Simulation summary

Compound & Symmetry & Case & Method & Energy in BEEF-vdW above the mixture of its competing phases [meV per atom] \\
\hline
LiPt2H6 & Fm-3m & compare: mixture & BEEF-vdW against the same mixture & 76 \\
Na4CaCd3Zr2O10 & #2 & compare: mixture & BEEF-vdW against the same mixture & 25 \\
Co2Pt8Be7Ga3 & #47 & compare: mixture & BEEF-vdW against the same mixture relaxed again & 40 \\
GdTaB4 & #191 & compare: mixture & BEEF-vdW against the same mixture & -42 \\
Hf3MoAs6 & #26 & compare: mixture & BEEF-vdW against the same mixture relaxed again & 50 \\
PdTa2O7 & #15 & compare: mixture & BEEF-vdW against the same mixture relaxed again & 30 \\